First-principles data

| Compound | System | Functional | Remark | Differential adsorption reaction energy per molecule, 3.4 → 3.9 molecules/nm² (negative = exothermic) [eV] |
|---|---|---|---|---|
| clean (100) surface of TiN | inhibitor layer of 1,3-dimethylimidazol-2-ylidene (bound by IMe → C5H7N2* + ½ H2), 1.78 nm² cell | r2SCAN+rVV10 | this method missed its lab check on layers' densities and losses | -0.03 |